First-principles data

Q: What does r²SCAN give for TiFeSi (Amm2)?
A: The plasma energy ħω_p is 2.32 eV, the v$_{F}$,rms is 2.49 ×10⁵ m/s, the ρλ is 24.0 ×10⁻¹⁶ Ω m², the lowest Drude plasma frequency is 1.67 eV, the maximum plasma frequency is 3.15 eV and the figure of merit ρλ along the optimal transport axis is 13.7 ×10⁻¹⁶ Ω m².

Q: What does r²SCAN give for Mg2Pt5Sn (Pbam)?
A: The plasma energy ħω_p is 2.67 eV, the v$_{F}$,rms is 5.86 ×10⁵ m/s, the ρλ is 42.4 ×10⁻¹⁶ Ω m², the lowest Drude plasma frequency is 2.59 eV, the maximum plasma frequency is 2.79 eV and the figure of merit ρλ along the optimal transport axis is 39.3 ×10⁻¹⁶ Ω m².

Q: What does r²SCAN give for C1 N3 Ti8 (C2/m)?
A: The plasma energy ħω_p is 3.23 eV, the v$_{F}$,rms is 2.89 ×10⁵ m/s, the ρλ is 14.5 ×10⁻¹⁶ Ω m², the lowest Drude plasma frequency is 3.06 eV, the maximum plasma frequency is 3.34 eV and the figure of merit ρλ along the optimal transport axis is 13.6 ×10⁻¹⁶ Ω m².

Task: estimate the r²SCAN result for VGeSi (P3212).
Answer: plasma energy ħω_p 2.76 eV, v$_{F}$,rms 3.04 ×10⁵ m/s, ρλ 23.3 ×10⁻¹⁶ Ω m², lowest Drude plasma frequency 2.46 eV, maximum plasma frequency 3.27 eV and figure of merit ρλ along the optimal transport axis 19.6 ×10⁻¹⁶ Ω m²

Q: What does r2SCAN+rVV10 give for Ca3 P1 Sb1 (Pmma)?
A: The plasma energy ħω_p is 0.33 eV, the v$_{F}$,rms is 2.44 ×10⁵ m/s, the lowest Drude plasma frequency is 0.18 eV, the maximum plasma frequency is 0.39 eV and the figure of merit ρλ along the optimal transport axis is 943 ×10⁻¹⁶ Ω m².

Q: What does r²SCAN give for Ni6 Pd1 V2 (C2/m)?
A: The plasma energy ħω_p is 2.87 eV, the v$_{F}$,rms is 2.11 ×10⁵ m/s, the ρλ is 13.6 ×10⁻¹⁶ Ω m², the lowest Drude plasma frequency is 2.49 eV, the maximum plasma frequency is 3.09 eV and the figure of merit ρλ along the optimal transport axis is 11.6 ×10⁻¹⁶ Ω m².

Q: What does r²SCAN give for La2 O1 Si2 Y2 (I4/mmm)?
A: The plasma energy ħω_p is 2.41 eV, the v$_{F}$,rms is 3.55 ×10⁵ m/s, the ρλ is 32.0 ×10⁻¹⁶ Ω m², the lowest Drude plasma frequency is 1.83 eV, the maximum plasma frequency is 2.65 eV and the figure of merit ρλ along the optimal transport axis is 27.5 ×10⁻¹⁶ Ω m².

Task: estimate the r²SCAN result for Sc2Pd3Si4 (Cmce).
Answer: plasma energy ħω_p 2.83 eV, v$_{F}$,rms 3.33 ×10⁵ m/s, ρλ 22.4 ×10⁻¹⁶ Ω m², lowest Drude plasma frequency 2.73 eV, maximum plasma frequency 2.88 eV and figure of merit ρλ along the optimal transport axis 21.8 ×10⁻¹⁶ Ω m²